Calculated properties

Compound, Space group, Case, Functional, Remark, Result
Cu₉Hg₂Ge, P4/mmm, same cell size and shape as Cu₉Zn₂Ge, r2SCAN meta-GGA, -, mean nearest-neighbor separation 2.527 Å; average distance from the Hg site to its 12 nearest neighbors 2.605 Å
Zr2NiSbP, P63/mmc, "+3.6% biaxial strain in the (0001) plane, other dimensions held", r2SCAN meta-GGA, -, mean nearest-neighbor separation 2.661 Å; minimum first-shell coordination distance d_min of Sb 2.978 Å; largest Sb–ligand distance in the first coordination shell 2.978 Å
Ba₂SBr₂, R3̄m, same cell size and shape as Pb₂SBr₂, r2SCAN+rVV10, -, mean nearest-neighbor separation 3.078 Å; average distance from the Ba site to its 6 nearest neighbors 3.082 Å
Fe₄Co₄N, I4/mmm, "+1.2% shear, axes [110] and [001]", DFT (PBEsol), -, mean nearest-neighbor separation 1.998 Å; minimum first-shell coordination distance d_min of Co 1.837 Å; largest Co–ligand distance in the first coordination shell 3.159 Å
AsSbSeTe2, -, sheet, DFT (PBEsol), -, mean nearest-neighbor separation 2.837 Å; z_max − z_min of the atomic positions 7.000 Å; unit-cell parameter a 4.032 Å; average distance from the As site to its 6 nearest neighbors 2.809 Å
LaAg₂Ga₂, I4/mmm, same cell size and shape as LaAg₂Si₂, r2SCAN meta-GGA, -, mean nearest-neighbor separation 2.661 Å; average distance from the Ga site to its 5 nearest neighbors 2.561 Å
Ti4N2O5, I4cm, on the lattice of Zr4N2O5, HSE06 hybrid DFT, -, mean nearest-neighbor separation 1.903 Å; average first-shell bond length around the Ti site 2.191 Å
C₂₀H₁₆Br₄FeS₈Se₈, P1̄, "(010) in-plane biaxial strain of -2.4%, no out-of-plane cell relaxation", r2SCAN+D3(BJ), -, mean nearest-neighbor separation 1.458 Å; minimum first-shell coordination distance d_min of Fe 2.338 Å; largest Fe–ligand distance in the first coordination shell 2.382 Å
SiGeO4, I-4, +1.8% shear strain between [100] and [001], HSE06 hybrid DFT, -, mean nearest-neighbor separation 1.636 Å; minimum first-shell coordination distance d_min of Ge 1.728 Å; largest Ge–ligand distance in the first coordination shell 1.729 Å
Hf₂MnAu₉, P4/mmm, -, DFT (PBEsol), doubtful, mean nearest-neighbor separation 2.883 Å; cell length c 12.05 Å
Pb3ZnSe2Te2, Pmm2, on the lattice of Hg3ZnSe2Te2, r2SCAN meta-GGA, -, mean nearest-neighbor separation 2.644 Å; average distance from the Pb site to its 4 nearest neighbors 2.907 Å
Sb₂Se₂Te, R3m, "+1.5% shear, axes [112̄0] and [11̄00]", HSE06+D3, -, mean nearest-neighbor separation 2.879 Å; minimum first-shell coordination distance d_min of Sb 2.778 Å; largest Sb–ligand distance in the first coordination shell 3.005 Å
RuCo₆Ag₃, P3m1, "uniaxially strained by +3.6% along [11̄00], zero transverse strain", DFT (PBEsol), -, mean nearest-neighbor separation 2.486 Å; minimum first-shell coordination distance d_min of Co 2.375 Å; largest Co–ligand distance in the first coordination shell 2.766 Å
TaAgCu4, F-43m, on the lattice of TaRhCu4, r2SCAN meta-GGA, -, mean nearest-neighbor separation 2.508 Å; average distance from the Ag site to its 16 nearest neighbors 2.811 Å
CaY2ZrO6, R3, +4.5% shear strain between [0001] and [11-20], HSE06 hybrid DFT, -, mean nearest-neighbor separation 2.147 Å; minimum first-shell coordination distance d_min of Ca 2.264 Å; largest Ca–ligand distance in the first coordination shell 2.543 Å
TiVF₆, I4/mmm, same cell size and shape as ZrVF₆, r2SCAN meta-GGA, -, mean nearest-neighbor separation 1.957 Å; average distance from the Ti site to its 6 nearest neighbors 1.931 Å
Ta₃Os, Pm3̄n, "uniaxially strained by +1.5% along [110], zero transverse strain", r2SCAN meta-GGA, -, mean nearest-neighbor separation 2.657 Å; minimum first-shell coordination distance d_min of Ta 2.572 Å; largest Ta–ligand distance in the first coordination shell 3.181 Å
Ni₃S₄ (trinickel tetrasulfide), C2/m, same cell size and shape as Ni₃Se₄, r2SCAN meta-GGA, -, mean nearest-neighbor separation 2.334 Å; average first-shell bond length around the S site 2.419 Å
InScZnO₄, R3m, "(0001) in-plane biaxial strain of +2%, no out-of-plane cell relaxation", r2SCAN meta-GGA, -, mean nearest-neighbor separation 2.061 Å; minimum first-shell coordination distance d_min of Zn 1.989 Å; largest Zn–ligand distance in the first coordination shell 2.075 Å
Ba₃Ga₄Ge₂, C2/m, same cell size and shape as Ba₃Ga₄Si₂, r2SCAN meta-GGA, -, mean nearest-neighbor separation 2.818 Å; average distance from the Ge site to its 3 nearest neighbors 2.506 Å
BaSrZrTaO₆, P4/nmm, "+0.75% shear, axes [001] and [110]", r2SCAN meta-GGA, -, mean nearest-neighbor separation 2.191 Å; largest Ba–ligand distance in the first coordination shell 2.961 Å
Ga2Al4P5As, P3m1, "-4.5% biaxial strain in the (0001) plane, other dimensions held", HSE06 hybrid DFT, -, mean nearest-neighbor separation 2.302 Å; minimum first-shell coordination distance d_min of Al 2.297 Å; largest Al–ligand distance in the first coordination shell 2.339 Å
Rb₂FeSe₂O₆, R3̄m, same cell size and shape as K₂FeSe₂O₆, DFT (PBEsol), -, mean nearest-neighbor separation 1.943 Å; average distance from the Rb site to its 3 nearest neighbors 2.767 Å
SrCaPb, Pnma, "+3.6% shear, axes [010] and [001]", r2SCAN meta-GGA, -, mean nearest-neighbor separation 3.292 Å; minimum first-shell coordination distance d_min of Sr 3.485 Å; largest Sr–ligand distance in the first coordination shell 4.006 Å